[RPBE//r2SCAN+rVV10] bare W(110), reaction CH3S* + H2 → MeSH + H* at a full inhibitor layer of methanethiol (bound by MeSH → CH3S* + ½ H2; 8.1 per nm²), 1.48 nm² cell (remark: r2SCAN+rVV10 missed its lab check on layers' densities and losses; a higher saddle may lie on the way): activation barrier (from the adsorbed state) = 1.57 eV, transition-state energy (relative to the separated reactants) = 1.64 eV
[ωB97M-V//r2SCAN+rVV10] a-HfO2 slab with 6.7 surface OH per nm², reaction O-H* + InMe3 → O-InMe2* + CH4 (InMe3 = trimethylindium) at a full inhibitor layer of aniline (bound by aniline + OH* → C6H6N* + H2O; 4.2 per nm²), less one molecule per cell,, 1.19 nm² of surface per supercell (remark: not checked against measurements; one patch of a glass that a learned potential made): transition-state energy (relative to the separated reactants) = -0.37 eV, activation barrier (from the adsorbed state) = 0.51 eV, shift of the transition-state energy by the inhibitor (inhibited less uninhibited surface, each at its best site) = 0.22 eV, reaction energy (from the separated reactants to the adsorbed products) = -2.20 eV, reaction energy (from the separated reactants to the separated products) = -1.98 eV
[transition-state theory on r2SCAN+rVV10] clean TiN(100), reaction AlHMe2 → C2H6Al* + H* (by C-H scission, on the surface's metal atoms; AlHMe2 = hydridodimethylaluminium) at a full inhibitor layer of aniline (bound by aniline → C6H6N* + ½ H2; 4.5 per nm²), less one molecule per cell,, 10 Pa gas pressure, 1.78 nm² cell (remark: not checked against measurements; assumes that the H is carried off; with estimated vibrations): log10 of the net rate per site in s⁻¹, ignoring competing reactions (150 °C) = -14.7, log10 of the net rate per site in s⁻¹, ignoring competing reactions (250 °C) = -9.4, log10 of the net rate per site in s⁻¹, ignoring competing reactions (350 °C) = -5.9
[transition-state theory on r2SCAN+rVV10] clean (111) surface of copper, (cyclopentadienyl)trimethoxohafnium adsorbed on a full inhibitor layer of acetylacetone (enol) (bound by Hacac → C5H7O2* + ½ H2; 2.7 per nm²), 1.48 nm² of surface per supercell (remark: not checked against measurements; the inhibitors move aside, over an unknown barrier; with estimated vibrations): log10 of the rate constant of molecular desorption in s⁻¹ (150 °C) = 12.0
[transition-state theory on rev-vdW-DF2//r2SCAN+rVV10] model SiOCH: methylated a-SiO2, 2.8 Si-CH3 nm⁻², 1.4 OH nm⁻², reaction C10H23Si* + H2 → C10H24Si + H* at a full inhibitor layer of (dimethylamino)dimethyl(octyl)silane (bound by SiMe2(nOct)(NMe2) + H* → SiC10H23* + C2H7N; 0.7 per nm²), 10 Pa gas pressure, 1.45 nm² cell (remark: r2SCAN+rVV10 missed its lab check on layers' densities and losses; crowded by its periodic images; one patch of a glass that a learned potential made; the slab may have a lower form): log10 of the net rate per site in s⁻¹, ignoring competing reactions (150 °C) = -26.5, log10 of the net rate per site in s⁻¹, ignoring competing reactions (250 °C) = -20.9, log10 of the net rate per site in s⁻¹, ignoring competing reactions (350 °C) = -17.0, log10 of the net rate per site in s⁻¹, ignoring competing reactions (450 °C) = -14.2
[transition-state theory on optB88-vdW//r2SCAN+rVV10] clean (110) surface of molybdenum, bis(cyclopentadienyl)cobalt adsorbed, 1.12 nm² of surface per supercell (remark: not checked against measurements; crowded by its periodic images; the adsorbed molecule has a nearly broken bond): Arrhenius activation energy of molecular desorption (250 °C) = 4.13 eV, log10 of the rate constant of molecular desorption in s⁻¹ (150 °C) = -29.1, log10 of the rate constant of molecular desorption in s⁻¹ (250 °C) = -19.6, log10 of the rate constant of molecular desorption in s⁻¹ (350 °C) = -13.3, log10 of the rate constant of molecular desorption in s⁻¹ (450 °C) = -8.7
[optB88-vdW//r2SCAN+rVV10] bare Ru(0001), HfCl4 adsorbed on a full inhibitor layer of (dimethylamino)dimethyl(octyl)silane (bound by SiMe2(nOct)(NMe2) → SiC12H28N* + ½ H2; 1.9 per nm²), less one molecule per cell,, 1.57 nm² cell (remark: not checked against measurements; it binds more strongly between the inhibitors; the reference layer relaxed to a lower form): molecular adsorption energy (negative if bound) = -0.61 eV
[transition-state theory on r2SCAN+rVV10] clean (111) surface of platinum, reaction Hf(NMe2)4 → Hf(NMe2)3* + NMe2* (Hf(NMe2)4 = tetrakis(dimethylamido)hafnium) at a full inhibitor layer of butanal (bound by butanal → C4H7O* + ½ H2; 5.4 per nm²), 10 Pa gas pressure, 1.67 nm² cell (remark: not checked against measurements; from a constrained structure, not a true saddle; the final products' energy is unknown; the reference layer relaxed to a lower form; with estimated vibrations): log10 of the net rate per site in s⁻¹, ignoring competing reactions (150 °C) = -41.3, log10 of the net rate per site in s⁻¹, ignoring competing reactions (250 °C) = -34.8, log10 of the net rate per site in s⁻¹, ignoring competing reactions (350 °C) = -30.4